r²SCAN gives a (101)-oriented PdScSi surface [Pnma, #62] (ScSi termination above Sc) a work function φ of 3.45 eV.
r²SCAN gives a (10-1)-oriented Ta$_{2}$S$_{3}$ surface [P2$_{1}$/m, #11] (S termination above S and S) a work function φ of 4.56 eV.
r²SCAN predicts that a (100)-oriented GaMoTaTi surface [P4mm, #99] (a half layer of MoGa termination above TiTa) has a work function φ of 3.94 eV.
r²SCAN gives a (100)-oriented Cu$_{2}$Mg Laves phase surface (a half layer of Cu termination above Mg) a work function φ of 3.98 eV.
r²SCAN gives a (111)-oriented antiperovskite NiFe$_{3}$N surface (N termination above Fe$_{3}$Ni) a work function φ of 5.74 eV.
r²SCAN+rVV10 predicts that a (40-1)-oriented Bi$_{3}$S$_{4}$ surface [C2/m, #12] (S termination above Bi) has a work function φ of 4.41 eV.
r²SCAN predicts that the (10-11) surface of Nb3VSe6 [P6322] (ending in Se over Nb, Se, Se, Nb, Se, Se, Nb, Se and V) has a work function φ of 4.79 eV.
r²SCAN gives a (011)-oriented Sc$_{3}$GeS$_{2}$ surface [Immm, #71] (a half layer of Sc termination above S, Sc and Ge) a work function φ of 2.13 eV.
r²SCAN gives a (21-31)-oriented TaCa$_{3}$O$_{6}$ surface [R-3, #148] (O termination above O and CaO$_{2}$) a work function φ of 4.27 eV.
r²SCAN gives the (10-11) surface of Sr9In3O2 [P-3m1] (ending in Sr6O2 over Sr) a work function φ of 2.78 eV.
r²SCAN predicts that a (10-11)-oriented AlLaSi$_{2}$ surface [P-3m1, #164] (Si termination above Al) has a work function φ of 3.63 eV.
r²SCAN predicts that a (101)-oriented MgCaSr$_{2}$ surface [P4mm, #99] (Mg termination above Sr) has a work function φ of 2.99 eV.